Formula  System  Functional  Remark  Result
clean anatase TiO2(101)  surface Ti atom (bonded to 5 O, and to N of the adsorbate; 0.5 Å below the adsorbate-free surface's top heavy atom) beside the adsorbed product of the step Hf(NMe2)4 → Hf(NMe2)3* + NMe2*, coverage 0.86 per nm²  PBEsol ΔSCF on r2SCAN+rVV10 geometries  its lab check passed, but had no case like this; its calibration, in a metal, may not carry over; the product may have lower forms; less sure, as electrons probably drifted into a level that the hole pulls down; less sure for a transition metal in a compound  Ti 2p3/2 binding energy (referenced to the vacuum level of the adsorbate-free surface, calibrated to one measured line) 462.39 eV
bare TiN(100) surface  surface Ti atom (bonded to 5 N, and to Cl of the adsorbate; level with the adsorbate-free surface's top heavy atom) beside reacted SiMe3Cl (split into C3H9Si (on N and Ti) and Cl (on Ti)), coverage 0.86 per nm²  PBEsol ΔSCF on r2SCAN+rVV10 geometries  its lab check passed, but had no case like this; its calibration, in a metal, may not carry over; other products may be lower  BE(Ti 2p3/2) relative to the Fermi edge with single-line experimental calibration 455.10 eV
(2×2) phase of fcc-site O on Ir(111) at 1/4 ML coverage  Ti atom (bonded to 4 N, and to O of the surface) of intact adsorbed Ti(NMe2)4, coverage 0.98 per nm²  PBEsol ΔSCF on r2SCAN+rVV10 geometries  its lab check passed, but had no case like this; partly dissociated, with a bond stretched by over 18%; its calibration, in a metal, may not carry over; less sure for a transition metal in a compound  BE(Ti 2p3/2) relative to the Fermi edge with single-line experimental calibration 455.09 eV
pristine C54 TiSi2(001)  surface Ti atom (bonded to 2 H and 8 Si, and to C of the adsorbate; level with the adsorbate-free surface's top heavy atom) beside reacted Sn(NMe2)4 (split into C2H6NSn (on Si and Ti), 2 × C2H6N (on Ti) and C2H6N (on Si)), coverage 0.64 per nm²  RPBE ΔSCF on r2SCAN+rVV10 geometries  its lab check passed, but had no case like this; the thin slab distorts; the surface is metastable, as it has a lower form; its calibration, in a metal, may not carry over; other products may be lower  BE(Ti 2p3/2) relative to the Fermi edge with single-line experimental calibration 453.85 eV
hydroxylated monoclinic HfO2(-111) surface (2.3 terminal OH/nm², 2.3 bridging OH/nm²)  Ti atom (in C9H21O3Ti; bonded to 3 O, and to 2 O of the surface) of the adsorbed product of the step O-H* + Ti(OiPr)4 → O-Ti(OiPr)3* + iPrOH, coverage 0.76 per nm²  r2SCAN ΔSCF on r2SCAN+rVV10 geometries  its lab check passed, but had no case like this; its calibration, in a metal, may not carry over; the product may have lower forms; less sure for a transition metal in a compound  Ti 2p3/2 binding energy (referenced to the vacuum level of the adsorbate-free surface, calibrated to one measured line) 462.45 eV
sandwich of non-crystalline ZrO2 between TiN(001) slabs (oxygen content raised by 5.2 atoms per nm²)  Ti atom (bonded to 2 O at 1.88 to 1.90 Å and 5 N at 2.17 to 2.58 Å; 0.4 Å outside the electrode's outer plane) in a stack  PBEsol ΔSCF on r2SCAN geometries  atoms' shifts narrowly missed their lab check; one small model of the interface  Ti 2p3/2 XPS peak position in binding energy (EF = 0, calibrated to one measured peak) 456.59 eV; Ti 2p CLS vs. mean BE inside the electrode 1.06 eV; initial-state Ti 2p CLS (vs. electrode interior average) 0.85 eV; total minus initial-state Ti 2p core-level shift, both referenced to the mean line inside the electrode 0.21 eV
sandwich of non-crystalline SiO2 between TiN(001) slabs (oxygen content raised by 1.7 atoms per nm²)  Ti atom (bonded to 4 N at 2.08 to 2.12 Å; 2.1 Å from the defect's centre; 2.1 Å into the electrode from the electrode's outer plane) at an N vacancy (4.2 Å into the electrode from the electrode's outer plane) in a stack  LAK ΔSCF on r2SCAN geometries  atoms' shifts narrowly missed their lab check; one small model of the interface  Ti 2p3/2 XPS peak position in binding energy (EF = 0, calibrated to one measured peak) 454.35 eV; Ti 2p BE shift vs. the mean BE inside the defect-free electrode -0.62 eV
a-HfO2 and a-SiO2 between two TiN(001) electrodes (+1.7 O/nm²)  mean line of the regular Ti atoms inside the electrode in a stack  LAK ΔSCF on r2SCAN geometries  one small model of the interface  Ti 2p3/2 XPS peak position in binding energy (EF = 0, calibrated to one measured peak) 455.00 eV
sandwich of non-crystalline HfO2 between TiN(001) slabs (oxygen content raised by 5.2 atoms per nm²)  Ti atom (bonded to 1 H at 1.78 Å and 6 N at 2.05 to 2.18 Å; bonded to the added H; 2.2 Å into the electrode from the electrode's outer plane) at interstitial H (3.2 Å into the electrode from the electrode's outer plane) in a stack  PBEsol ΔSCF on r2SCAN geometries  atoms' shifts narrowly missed their lab check; one small model of the interface; the stack has a lower, rebuilt form  Ti 2p3/2 XPS peak position in binding energy (EF = 0, calibrated to one measured peak) 455.54 eV; Ti 2p BE shift vs. the mean BE inside the defect-free electrode 0.03 eV; ΔE_init(Ti 2p) relative to the mean binding energy inside the electrode of the defect-free cell 0.02 eV; final-state contribution to the Ti 2p core-level shift relative to the mean line inside the electrode without the defect 0.01 eV